| Formula | Space group | System | Theory | Substitution energy [eV] |
|---|---|---|---|---|
| Ca2Au3Bi | P6/mmm | Sc-on-Ca substitution (next to 12 Au and 2 Ca), 1 in 12 | PET-OMat-S (machine-learned potential) | 0.17 |
| Pd12AgSn3 | P4/mmm | Pb-on-Sn substitution (site 1 of 2), 1 in 6 | DFT (r2SCAN) | 0.75 |
| RhCo3PtAg | Cm | In-on-Ag substitution, 1 in 6 | PET-OMat-S (machine-learned potential) | -0.70 |
| Sc3Pd2Al3Si | P31m | Au-on-Pd substitution, 1 in 12 | DFT (r2SCAN) | 0.32 |